According to PET-OMAD-S (machine-learned potential), RhVTaTi (F4̄3m) has a polycrystalline shear modulus in the Voigt-Reuss-Hill approximation of 57.68 GPa, an isotropic Young's modulus in the Voigt–Reuss–Hill (VRH) scheme of 156.7 GPa, an elastic constant C11 of 303.0 GPa, an elastic constant C12 of 125.8 GPa, an elastic constant C44 of 42.98 GPa and a Poisson's ratio (Hill) of 0.359.

At the PET-OMat-S (machine-learned potential) level, WV₃Si₂C₂ (P3m1) shows a polycrystalline shear modulus in the Voigt-Reuss-Hill approximation of 118.2 GPa, an isotropic Young's modulus in the Voigt–Reuss–Hill (VRH) scheme of 298.3 GPa, an elastic constant C11 of 330.0 GPa, an elastic constant C12 of 119.1 GPa, an elastic constant C13 of 161.7 GPa and an elastic constant C33 of 335.1 GPa.

According to PET-MAD-S 1.6 (machine-learned potential), CaHgF4 (P4/nmm) (2 + 2 superlattice) has a polycrystalline shear modulus in the Voigt-Reuss-Hill approximation of 30.49 GPa, an isotropic Young's modulus in the Voigt–Reuss–Hill (VRH) scheme of 82.43 GPa, a Poisson's ratio (Hill) of 0.352, a polycrystalline P-wave velocity of 4.594 km s⁻¹, a v_t (polycrystal) of 2.198 km s⁻¹ and a Debye characteristic temperature from elastic data of 306.2 K.

At the PBEsol level, ordered Sr₀.₅Ca₀.₅MoO₄ (I4̄) shows a polycrystalline shear modulus in the Voigt-Reuss-Hill approximation of 34.63 GPa, an isotropic Young's modulus in the Voigt–Reuss–Hill (VRH) scheme of 90.26 GPa, a highest phonon frequency at q = 0 for the cell used in the calculation of 880.7 cm^-1, an energy relative to the composition-weighted average of CaMoO₄ and SrMoO₄ in their I41/a forms of 7.353 meV per atom, a Poisson's ratio (Hill) of 0.303 and a polycrystalline P-wave velocity of 5.191 km s⁻¹.

At the MACE-MPA-0 (machine-learned potential) level, SrMgO4 (C2) shows a polycrystalline shear modulus in the Voigt-Reuss-Hill approximation of 36.05 GPa, an isotropic Young's modulus in the Voigt–Reuss–Hill (VRH) scheme of 95.62 GPa, a Poisson's ratio (Hill) of 0.326, a polycrystalline P-wave velocity of 6.036 km s⁻¹, a v_t (polycrystal) of 3.066 km s⁻¹ and a Debye characteristic temperature from elastic data of 438.5 K.

According to PBEsol, SnTiS₂Te₂ (C2) has a polycrystalline shear modulus in the Voigt-Reuss-Hill approximation of 4.01 GPa, an isotropic Young's modulus in the Voigt–Reuss–Hill (VRH) scheme of 10.36 GPa, a Poisson's ratio (Hill) of 0.294, a polycrystalline P-wave velocity of 1.826 km s⁻¹ and a v_t (polycrystal) of 0.987 km s⁻¹.

At the MACE-MPA-0 (machine-learned potential) level, Ni₉FeV₂ (Immm) shows a polycrystalline shear modulus in the Voigt-Reuss-Hill approximation of 99.31 GPa, an isotropic Young's modulus in the Voigt–Reuss–Hill (VRH) scheme of 257.7 GPa, a highest phonon frequency at q = 0 for the cell used in the calculation of 245.6 cm^-1, an energy relative to the composition-weighted average of VNi₃ and FeNi₃ in their I4/mmm forms of 12.83 meV per atom, a Poisson's ratio (Hill) of 0.297 and a polycrystalline P-wave velocity of 6.407 km s⁻¹.

According to PET-OMAD-S (machine-learned potential), ScTiRh4Ge4 (Cmmm) has a polycrystalline shear modulus in the Voigt-Reuss-Hill approximation of 39.57 GPa, an isotropic Young's modulus in the Voigt–Reuss–Hill (VRH) scheme of 109.4 GPa, a highest phonon frequency at q = 0 for the cell used in the calculation of 334.4 cm^-1, an energy relative to the composition-weighted average of ScRh₂Ge₂ and TiRh₂Ge₂ in their I4/mmm forms of -0.742 meV per atom, a Poisson's ratio (Hill) of 0.383 and a polycrystalline P-wave velocity of 5.011 km s⁻¹.

At the EAM (force field) level, Al₅CuTi₄ (P6̄m2) shows a polycrystalline shear modulus in the Voigt-Reuss-Hill approximation of 26.70 GPa, an isotropic Young's modulus in the Voigt–Reuss–Hill (VRH) scheme of 71.46 GPa, an elastic constant C11 of 123.0 GPa, an elastic constant C12 of 65.00 GPa, an elastic constant C13 of 40.71 GPa and an elastic constant C33 of 124.8 GPa.

According to PET-OMat-S (machine-learned potential), ZnNiCaSi₂ (I4̄m2) has a polycrystalline shear modulus in the Voigt-Reuss-Hill approximation of 55.22 GPa, an isotropic Young's modulus in the Voigt–Reuss–Hill (VRH) scheme of 137.7 GPa, an elastic constant C11 of 154.4 GPa, an elastic constant C12 of 43.03 GPa, an elastic constant C13 of 63.13 GPa and an elastic constant C33 of 173.7 GPa.

According to MACE-MPA-0 (machine-learned potential), ordered Ba₀.₅Ca₀.₅CuAs₀.₅P₀.₅ (C2/m) has a polycrystalline shear modulus in the Voigt-Reuss-Hill approximation of 38.01 GPa, an isotropic Young's modulus in the Voigt–Reuss–Hill (VRH) scheme of 93.31 GPa, a Poisson's ratio (Hill) of 0.227, a polycrystalline P-wave velocity of 4.553 km s⁻¹, a v_t (polycrystal) of 2.705 km s⁻¹ and a Debye characteristic temperature from elastic data of 318.9 K.

According to PBEsol, Ca₂MgNBi (P4/mmm) has a polycrystalline shear modulus in the Voigt-Reuss-Hill approximation of 52.65 GPa, an isotropic Young's modulus in the Voigt–Reuss–Hill (VRH) scheme of 124.1 GPa, a highest phonon frequency at q = 0 for the cell used in the calculation of 414.9 cm^-1, a Poisson's ratio (Hill) of 0.178, a polycrystalline P-wave velocity of 5.073 km s⁻¹ and a v_t (polycrystal) of 3.175 km s⁻¹.

At the PET-OMat-S (machine-learned potential) level, FeTlB₂O₆ (R3̄) (remark: not the ground state) shows a polycrystalline shear modulus in the Voigt-Reuss-Hill approximation of 60.97 GPa, an isotropic Young's modulus in the Voigt–Reuss–Hill (VRH) scheme of 159.2 GPa, an elastic constant C11 of 274.8 GPa, an elastic constant C12 of 113.4 GPa, an elastic constant C13 of 86.33 GPa and an elastic constant C33 of 160.7 GPa.

At the PET-OMat-S (machine-learned potential) level, Rh₄NbSc (F4̄3m) shows a polycrystalline shear modulus in the Voigt-Reuss-Hill approximation of 89.97 GPa, an isotropic Young's modulus in the Voigt–Reuss–Hill (VRH) scheme of 234.9 GPa, an elastic constant C11 of 291.5 GPa, an elastic constant C12 of 156.2 GPa, an elastic constant C44 of 108.9 GPa and a Poisson's ratio (Hill) of 0.305.

According to PET-OMat-S (machine-learned potential), CuRh₃Ca₂ (R3̄m) has a polycrystalline shear modulus in the Voigt-Reuss-Hill approximation of 46.72 GPa, an isotropic Young's modulus in the Voigt–Reuss–Hill (VRH) scheme of 122.4 GPa, an elastic constant C11 of 188.0 GPa, an elastic constant C12 of 93.97 GPa, an elastic constant C13 of 59.71 GPa and an elastic constant C33 of 170.1 GPa.

According to PET-OMAD-S (machine-learned potential), KInS (Pnma) has a polycrystalline shear modulus in the Voigt-Reuss-Hill approximation of 13.81 GPa, an isotropic Young's modulus in the Voigt–Reuss–Hill (VRH) scheme of 35.89 GPa, a Poisson's ratio (Hill) of 0.299, a polycrystalline P-wave velocity of 3.551 km s⁻¹, a v_t (polycrystal) of 1.902 km s⁻¹ and a Debye characteristic temperature from elastic data of 210.9 K.